DFT results

[r²SCAN+rVV10] α-cristobalite SiO2(101) with 4.9 single silanols per nm², etch step (*O)3SiF + Cl2(g) → (*O)2SiClF + *OCl (Cl2 breaking the Si-O back bond), 1.63 nm² cell (remark: charges from the smooth valence density): Bader charge of the reacting Si atom at the transition state = 3.21 e, Bader charge of the reacting O atom at the transition state = -1.24 e